Simulation summary

Crystal  Symmetry  Case  Theory  Result
Y₅Ir₄Ge₁₀  P4/mbm  (101) slab  r2SCAN meta-GGA  γ_surf 1.44 J m⁻²
LiTaO3  Pnma  (021) surface  r2SCAN meta-GGA  γ_surf 0.81 J m⁻²
S₄N₂ (tetrasulfur dinitride)  P4₂nm  -  HSE06 hybrid DFT  calculated band gap 2.12 eV
Mn₃TeO₆ (manganese orthotellurate)  R3̄  -  HSE06 hybrid DFT  magnetic moment per atom 0.00 μB/atom
InMoO3  P-1  -  r2SCAN meta-GGA  ρ 6.87 g/cm^3; E_compound − E_competing phases 223 meV atom⁻¹; cohesion energy 4.97 eV/atom
ordered Mg₀.₂₅Cd₀.₅Zn₀.₂₅Te  I4̄  -  Boltzmann equation in r2SCAN+rVV10  wave-like tunneling fraction of the lattice thermal conductivity at 300 K from the Boltzmann transport equation with r2SCAN 1.55 %; max-to-min anisotropy ratio of the phonon thermal conductivity at 300 K from r²SCAN BTE calculations 1.09; minimum over directions of the lattice thermal conductivity κl at 300 K from r2SCAN Boltzmann transport 4.43 W/mK; average phonon linewidth-to-frequency ratio at 300 K from the Boltzmann transport equation with r2SCAN 1.47 %; direction-averaged lattice contribution to the thermal conductivity at 300 K from Boltzmann transport theory at the r2SCAN level 4.71 W/mK
CdAlSbTe  Pmm2  -  r2SCAN meta-GGA  shear modulus μ 21 GPa; Young modulus 54 GPa
Mg₂Zr₂Ti  I4/mmm  -  r2SCAN meta-GGA  square root of the Fermi-surface average of v_F² 4.05 10⁵ m/s; a-axis plasma energy ħω_p 3.73 eV; unscreened plasma frequency along b 3.73 eV; ωp,c 2.68 eV
ordered Hf₀.₇₅Ti₀.₂₅N  R3̄m  -  DFT (PBEsol)  cell volume per atom 10.9 Å^3/atom
GdIr2Si2  P4/nmm  (201) surface  r2SCAN+rVV10  E_vac − EF 4.15 eV
IrAuIn4  P4/mmm  -  r2SCAN meta-GGA  cell volume per atom 22.4 Å^3/atom
RaNiS₂  Cmcm  -  r2SCAN+U  cell volume per atom 25.5 Å^3/atom